DFT results

- RuTeCl (No. 2): rev-vdW-DF2 atomic volume 22.0 Å^3/atom
- Pt2Ni3CoAl6 (No. 38): rev-vdW-DF2 (remark: doubtful: it includes the strain energy of another functional's geometry) formation enthalpy -0.73 eV per atom
- Ti2MnPt2CoAl2 (No. 21), ordered, space group C222: r2SCAN meta-GGA (remark: doubtful) formation enthalpy -0.80 eV per atom
- ZrSnSSe3, sheet: HSE06 hybrid DFT conduction band minimum below the vacuum level 5.91 eV
- Zr4Co3NiSi4 (No. 121), (001)-plane biaxial strain: +1.5%: SevenNet-0 (machine-learned potential) strain energy E_s 5.634 meV atom⁻¹, mean in-plane normal stress in the tension-positive convention 3.610 GPa
- Pb4S2SeTe (R-3m), R-3m order with 40% unlike pairs: r2SCAN meta-GGA atomic volume 29.3 Å^3/atom
- Cd4Pd6SnPb (No. 12): SOGGA11 (remark: doubtful: it includes the strain energy of another functional's geometry) formation enthalpy -0.37 eV per atom
- Sr2GaP2O8F2 (No. 14): PET-OMAD-S+D3(BJ) (machine-learned potential) atomic volume 12.5 Å^3/atom
- Lu4PAsSb2 (No. 10): PET-OMAD-S (machine-learned potential) (remark: without LO-TO splitting) highest optical phonon frequency at Γ 237 cm^-1
- Co5Mo3 (No. 123): r2SCAN meta-GGA (remark: not the ground state) elastic stiffness coefficient c33 247.4 GPa, elastic stiffness coefficient c44 140.1 GPa, largest on-site spin moment 1.673 μB, VRH Poisson's ratio 0.377
- LiHg2TlTe4 (No. 1): r2SCAN meta-GGA (remark: doubtful: the gap is so narrow that the bands may be inverted) hole effective mass (harmonic mean over directions) 0.119 mₑ
- Zr3Pd2Ni2Bi2P2 (Pm): PET-OMat-S (machine-learned potential) incompressibility 107 GPa